Computed values

BiSb3SeTe5 (space group Cm), I substituting for Se, 1 in 4 / revPBE+D3(BJ) / substitution energy: 0.55 eV
BiLi2NbO6 (space group R3, rhombohedral), Sn dopant on a Bi site (SnBi), 1 in 4 / r2SCAN (remark: doubtful: it includes the strain energy of another functional's geometry) / substitution energy: -0.92 eV
geversite (PtSb2), Ir dopant on a Pt site (IrPt), 1 in 8 / PBE / substitution energy: 0.61 eV
HfO4Zr (space group P-4m2, tetragonal), N dopant on an O site (NO) (next to 2 Zr), 1 in 16 / PBE / substitution energy: 5.50 eV
Al2LaO6Y (space group R32, rhombohedral), Pb dopant on an Al site (PbAl), 1 in 8 / PBEsol / substitution energy: 8.87 eV
LaB4C2 (space group Amm2), Hf substituting for La, 1 in 4 / PBE / substitution energy: 2.58 eV
γ-N4Si3, Al dopant on a Si site (AlSi) (6-fold site), 1 in 12 / LDA (remark: doubtful: it includes the strain energy of another functional's geometry) / substitution energy: 1.49 eV
Ta2O5 (space group Pbam), Zr substituting for Ta, 1 in 8 / BLYP (remark: doubtful: it includes the strain energy of another functional's geometry) / substitution energy: 0.93 eV
GeHf2SiV2 (space group P4mm, tetragonal), Zr dopant on a vanadium site (Zr_V), 1 in 8 / PBE (remark: doubtful: it includes the strain energy of another functional's geometry) / substitution energy: 0.44 eV
AlInN2 (space group P3m1, trigonal), Si dopant on an Al site (SiAl) (site 2 of 2), 1 in 8 / PBEsol / substitution energy: 1.50 eV
CdO6Sn2Zn (space group R3, rhombohedral), Sb dopant on a Sn site (SbSn) (site 1 of 2), 1 in 8 / PBEsol / substitution energy: 1.20 eV
Ge2N4Si (space group Cc, monoclinic), Ga dopant on a Ge site (GaGe) (site 1 of 2), 1 in 8 / PET-OMat-S (machine-learned potential) / substitution energy: 0.40 eV
IrRu (space group R-3m, rhombohedral), Ag dopant on a Ru site (AgRu), 1 in 16 / PET-OMAD-S (machine-learned potential) / substitution energy: 1.34 eV
Al6Cu5Ir (space group Pmmm, orthorhombic), Au dopant on a Cu site (AuCu) (next to 8 Al, 5 Cu and 1 Ir), 1 in 10 / PBE (remark: doubtful: it includes the strain energy of another functional's geometry) / substitution energy: -0.06 eV
GaLiS2 (space group R3m, rhombohedral), Hg dopant on a Li site (HgLi), 1 in 7 / PBE (remark: doubtful) / substitution energy: 2.38 eV
Cd2Se2SnTe (space group P3m1, trigonal), S dopant on a Se site (SSe) (next to 3 Cd and 3 Sn), 1 in 8 / PBE (remark: doubtful: it includes the strain energy of another functional's geometry) / substitution energy: 0.06 eV
IScSe2Sn (space group I-4m2, tetragonal), Al dopant on a Sn site (AlSn), 1 in 5 / PBE (remark: doubtful) / substitution energy: 0.07 eV
MoSe3TaTe (space group P3m1, trigonal), P dopant on a Se site (PSe) (site 1 of 3), 1 in 12 / PET-OMAD-S (machine-learned potential) (remark: doubtful: it includes the strain energy of another functional's geometry) / substitution energy: 1.06 eV
MoSeTe (space group P-3m1, trigonal), Br dopant on a Te site (BrTe), under +1.2% of biaxial strain in the (0001) plane (on the ordered crystal's own axes), 1 in 8 / rev-vdW-DF2 / substitution energy: 0.34 eV
STeTi, Cl dopant on a Te site (ClTe) in a sheet, 1 in 12 / r2SCAN+SOC (remark: doubtful: it includes the strain energy of another functional's geometry) / substitution energy: -1.26 eV
MgZn7O8 (space group Amm2), Al substituting for Zn (site 3 of 4), 1 in 14 / r2SCAN+D3(BJ)-ATM (remark: doubtful: it includes the strain energy of another functional's geometry) / substitution energy: -2.74 eV
Si3Sn (space group R3, rhombohedral), Al dopant on a Sn site (AlSn) (site 3 of 3), 1 in 6 / PET-MAD-S 1.6 (machine-learned potential) / substitution energy: 0.17 eV
Pb7S5Te2 (space group P-1, triclinic), Sb dopant on a Pb site (SbPb) (next to 5 S and 1 Te), 1 in 14 / PBE (remark: doubtful: it includes the strain energy of another functional's geometry) / substitution energy: 1.32 eV
IrLaSi3 (space group I4mm, tetragonal), Ag dopant on an Ir site (AgIr), 1 in 5 / r2SCAN / substitution energy: 2.88 eV